When Hg2SnSiP4 (I-4) is calculated with PBEsol, the elastic modulus C13 is 59.89 GPa, the elastic modulus C33 is 101.5 GPa, the elastic modulus C44 is 47.90 GPa, the VRH Poisson's ratio is 0.294, the polycrystalline longitudinal sound velocity is 4.474 km/s and the transverse wave speed cT in a polycrystalline solid is 2.418 km/s.
When HfO6SnTi (No. 149) (at 3 gigapascals) is calculated with PBEsol, the V/N is 11.3 Å^3/atom.
We ran r²SCAN-L on NbSi4W (No. 129) and found that its V/N is 14.1 Å^3/atom.
When ordered ZnS0.25Te0.75 (No. 25) is calculated with MS0 (remark: doubtful: it includes the strain energy of another functional's geometry), the enthalpy of formation is -0.50 eV per atom.
When MgZn5Te6 (P3m1) (+1.6% biaxial strain in the (10-10) plane, other dimensions held) is calculated with r2SCAN, the lowest optical-branch frequency at the BZ center (negative for an imaginary mode) is 24.43 cm^-1, the average ε∞ is 7.297 and the polarization-averaged long-wavelength refractive index is 2.701.
We ran PET-OMat-S (machine-learned potential) on HfIrSi2 (Pmn21) and found that its V/N is 15.3 Å^3/atom.
When half-Heusler GeHfPt (uniaxial [001] strain of +3.6%, laterally clamped) is calculated with HSE06, the calculated min. direct gap is 1.566 eV, the total energy per atom referenced to zero strain is 16.99 meV per atom and the σ_uniaxial (tensile > 0) is 7.586 GPa.
When tetragonal SiS2 (I-42d) (+1% uniaxial strain along [100], other dimensions held) is calculated with MN12-SX, the calculated min. direct gap is 4.345 eV.
When ordered Cd0.25Hg0.25Zn0.5S (No. 111) is calculated with Hartree-Fock+SOC, the lowest optical-branch frequency at the BZ center (negative for an imaginary mode) is 50.84 cm^-1.
We ran PBEsol+SOC on Sc3CoNiPt (I4/mmm) and found that its net spin moment is 0.07 μB per atom.
We ran PBEsol on ordered Sc0.375In0.375Ga0.25N (No. 10) ((010) biaxial strain, ε∥ = +2.4%, ε⊥ = 0) (remark: doubtful) and found that its average ε∞ is 10.16 and its polarization-averaged long-wavelength refractive index is 3.188.
We ran MS-B86bl on BaN2Sn (No. 129) and found that its calculated energy band gap is 0.24 eV.
We ran PBEsol on ordered Mg0.25Cd0.25Zn0.5Se (No. 160) (remark: doubtful) and found that its average ε∞ is 6.839 and its polarization-averaged long-wavelength refractive index is 2.615.
We ran LAK on SSc2 (No. 164) and found that its V/N is 21.5 Å^3/atom.
When O4WY (No. 65) (-2% isotropic strain within the (001) plane) is calculated with PBEsol, the electronic DOS in a window of about ±0.2 eV centered on the Fermi energy is 0.391 states/eV per atom, the total energy per atom referenced to zero strain is 8.781 meV per atom and the mean biaxial stress (tension positive) is -5.793 GPa.
We ran rVV10 on ordered TiS0.25Te1.75 (No. 156) and found that its enthalpy of formation is -0.63 eV per atom.
We ran TM on HfS2Se2W (No. 12) and found that its calculated energy band gap is 0.00 eV.
When ordered CsSrSb0.5As0.5 (No. 99) is calculated with PET-OMAD-S (machine-learned potential), the shear modulus (VRH average) is 6.65 GPa, the aggregate Young's modulus Y (VRH) is 17.62 GPa, the elastic modulus C11 is 31.93 GPa, the elastic modulus C12 is 4.67 GPa, the elastic modulus C13 is 12.36 GPa and the elastic modulus C33 is 28.23 GPa.
When Al2In2PAsSb2 (Cm) (-0.5% uniaxial strain along [100]) is calculated with HSE06, the calculated min. direct gap is 0.434 eV, the total energy per atom referenced to zero strain is 0.221 meV per atom and the σ_uniaxial (tensile > 0) is -0.503 GPa.
We ran BEEF-vdW on AgAsCaS4 (No. 82) and found that its average electron effective mass is 0.38 m_0.
When LaPtSi (No. 109) (-1.5% isotropic strain within the (001) plane) is calculated with HSE06, the calculated energy band gap is 0.00 eV. Measurements on unstrained LaPtSi (tI12, I41md) find a band gap of 0 eV (a metal, no gap).
We ran LDA on MgO5TiZr (No. 36) and found that its enthalpy of formation is -3.50 eV per atom.
When AlPdTiZn (No. 216) is calculated with r2SCAN, the unit-cell parameter a is 6.192 Å, the crystal density is 6.902 g/cm^3 and the mean nearest-neighbour distance is 2.681 Å.
When ordered Ta0.5Nb0.5Pt (No. 12) is calculated with HSE06, the lowest optical-branch frequency at the BZ center (negative for an imaginary mode) is 65.59 cm^-1.